Simulation summary

Task: estimate the r2SCAN+SOC result for the (101) surface of TlSe-type KInS2 [I4/mcm] (12.6 Å film).
Answer: E<sub>vac</sub> − E<sub>VBM</sub> 4.89 eV

Task: estimate the GGA-PBEsol result for a MgCdHg<sub>2</sub>Te<sub>4</sub>(11-20) slab [R3m, No. 160] (film thickness 9.2 Å).
Answer: E<sub>vac</sub> − E<sub>VBM</sub> 5.19 eV

Q: What does r2SCAN+D3(BJ) give for a sheet of Sb4SSeTe4 [Cm] (1 layer) (remark: doubtful)?
A: The E<sub>vac</sub> − E<sub>VBM</sub> is 5.01 eV.

Task: estimate the GGA-PBEsol result for the (110) surface of CsLiSeO4 [F-43m] (8.6 Å film).
Answer: E<sub>vac</sub> − E<sub>VBM</sub> 6.63 eV

Q: What does rev-vdW-DF2 give for a two-dimensional structure of BaBi<sub>2</sub>O<sub>4</sub> [C2/m, No. 12] (1 layer thick)?
A: The E<sub>vac</sub> − E<sub>VBM</sub> is 4.73 eV.

Task: estimate the r2SCAN+rVV10 result for a Ca<sub>2</sub>PbSnO<sub>6</sub>(010) slab [P2<sub>1</sub>/c, No. 14] (film thickness 8.7 Å).
Answer: E<sub>vac</sub> − E<sub>VBM</sub> 6.44 eV

Q: What does HSE06@PBE give for a film with its surfaces parallel to the (010) planes of KCNS (with a thickness of about 13 Å)?
A: The E<sub>vac</sub> − E<sub>VBM</sub> is 6.64 eV.

Q: What does r²SCAN give for an alpha-tellurium dioxide(101) slab (film thickness 12.2 Å)?
A: The E<sub>vac</sub> − E<sub>VBM</sub> is 6.34 eV.

Task: estimate the HSEsol result for a rhombohedral barium bismuthate(11-20) slab [R-3, No. 148] (film thickness 6.2 Å).
Answer: E<sub>vac</sub> − E<sub>VBM</sub> 5.95 eV

Q: What does DFT-LDA give for a B<sub>2</sub>PSb(11-20) slab [R3m, No. 160] (film thickness 8.6 Å)?
A: The E<sub>vac</sub> − E<sub>VBM</sub> is 5.16 eV.

Task: estimate the TM result for a sheet of Hf3Se4Te2 [C2/m] (1 layer).
Answer: E<sub>vac</sub> − E<sub>VBM</sub> 4.97 eV

Task: estimate the HISS result for a CaZnO<sub>2</sub>(001) slab [Pnma, No. 62] (film thickness 10.7 Å).
Answer: E<sub>vac</sub> − E<sub>VBM</sub> 7.53 eV

Task: estimate the MS-B86bl result for a film with its surfaces parallel to the (100) planes of PtSiS (ca. 9 Å thick, outermost sulfur exchanged for selenium).
Answer: E<sub>vac</sub> − E<sub>VBM</sub> 4.73 eV

Task: estimate the rev-vdW-DF2 result for a sheet of Ac2SiBr2 [P-3m1] (1 layer).
Answer: E<sub>vac</sub> − E<sub>VBM</sub> 4.79 eV

Task: estimate the HSE12 result for an InTeS(010) slab [P2<sub>1</sub>/c, No. 14] (film thickness 10.4 Å).
Answer: E<sub>vac</sub> − E<sub>VBM</sub> 5.97 eV

Q: What does PBEsol+D3 give for a sheet of Bi2Sb3GaTe9 [Cm] (2 layers) (remark: doubtful)?
A: The E<sub>vac</sub> − E<sub>VBM</sub> is 4.82 eV.

Q: What does HSE give for an Ag<sub>2</sub>PbBr<sub>4</sub>(110) slab [C2/m, No. 12] (film thickness 8.5 Å)?
A: The E<sub>vac</sub> − E<sub>VBM</sub> is 6.94 eV.

Task: estimate the GGA-PBEsol result for the (010) surface of Al5As2Sb3 [Cm] (4.2 Å film).
Answer: E<sub>vac</sub> − E<sub>VBM</sub> 5.30 eV

Q: What does r2SCAN+SOC give for an InBiS<sub>2</sub>(010) slab [C2/m, No. 12] (film thickness 3.7 Å)?
A: The E<sub>vac</sub> − E<sub>VBM</sub> is 5.71 eV.

Task: estimate the r²SCAN result for an Ag<sub>2</sub>PdSnF<sub>8</sub>(110) slab [P-1, No. 2] (film thickness 3.7 Å).
Answer: E<sub>vac</sub> − E<sub>VBM</sub> 6.74 eV

Task: estimate the DFT-LDA result for a film with its surfaces parallel to the (100) planes of ordered In<sub>0.5</sub>Ga<sub>0.5</sub>N (film thickness ca. 8 Å, Miller–Bravais indices {11-20} in the underlying hexagonal lattice).
Answer: E<sub>vac</sub> − E<sub>VBM</sub> 5.76 eV

Q: What does AM05 give for a KAuS<sub>3</sub>(001) slab [C2/c, No. 15] (film thickness 13.8 Å)?
A: The E<sub>vac</sub> − E<sub>VBM</sub> is 4.63 eV.

Task: estimate the DFT-LDA result for the (010) surface of ScAsTe [Pnma] (7.8 Å film).
Answer: E<sub>vac</sub> − E<sub>VBM</sub> 4.78 eV

Task: estimate the r²SCAN result for the (11-20) surface of YInSe3 [R3c] (3.5 Å film).
Answer: E<sub>vac</sub> − E<sub>VBM</sub> 4.74 eV